N12 run on Li2GeS3 [Imm2] finished: onset of strong absorption (10 per μm) = 3.595 eV, reflectance at 589 nm = 17.59 %, refractive index at 589 nm = 2.441, extinction coefficient at 589 nm = 0.082, refractive index at 193 nm = 2.312, extinction coefficient at 193 nm = 1.283
DFT-PBEsol run on ZrCr6Ge6 [P6/mmm], (10-11) facet, 11.5 Å film finished: work function = 4.6 eV
DFT-HSE06 run on CoNi3Cu2 [P3m1], (11-20) facet, 3.7 Å film finished: density of states within about 0.2 eV of the Fermi level = 0.226 states/eV per atom, spin polarisation near the Fermi level = -7.25 %, largest spin moment on one atom = 2.271 μB
DFT-PBEsol run on GaSiO3 [P-31m] finished: volume = 11 Å³ per atom
PET-OMat-S (machine-learned potential) run on B11 TiAu [P4/nmm], Pd replacing Au, 1 in 16 finished: substitution energy = -0.2 eV
DFT-r2SCAN run on In4Ga3AlSe8 [P-42m] finished: lattice constant a = 8.228 Å, lattice constant c = 6.090 Å
r2SCAN+D3(BJ) run on W2Mo3S9Se [Cm] (remark: doubtful) finished: mean electron mass = 0.67 electron masses
DFT-HSE06 run on LaAg3Zn2 [P6_3/mmc], (10-10) facet, 7.9 Å film (remark: doubtful: it includes the strain energy of another functional's geometry) finished: surface energy = 1.0 J/m²
DFT-r2SCAN run on Cs2U2HfTiTe10 [P2/m] finished: volume = 36 Å³ per atom
DFT-PBEsol run on ZrCu3 [P6_3/mmc] finished: energy of formation = -0.1 eV per atom
DFT-r2SCAN run on Na2NiO3 [C2/m] finished: theoretical band gap = 1.2 eV
DFT-HSE06 run on CdHg2SSe2 [Cmc2_1] finished: energy of formation = -0.5 eV per atom
rVV10 run on ScBiSb2Te6 [Cm], neutral Sb vacancy (site 2 of 2), 30-atom cell, from the pure elements finished: defect formation energy = 1.9 eV
r2SCAN+SOC run on MgAg5Ga6 [C2/m], neutral Mg-on-Ga antisite (site 2 of 2), 36-atom cell finished: density of states within about 0.4 eV of the Fermi level = 0.315 states/eV per atom
DFT-r2SCAN run on pyrite-type GeN2 [Pa-3], Cl replacing Ge, 1 in 8 finished: substitution energy = 8.1 eV
SevenNet-0 (machine-learned potential) run on Sr2CaTaO6 [C2/m] finished: energy of formation = -2.9 eV per atom